Simulation summary

- rhombohedral ordered HgS0.5Te0.5 (space group R3m, #160): DFT (r2SCAN) calculated band gap 0.0 eV
- monoclinic Sr2Ir2Zn3Cd (space group Pm, #6): MACE-MPA-0 (machine-learned potential) volume 24 Å³/atom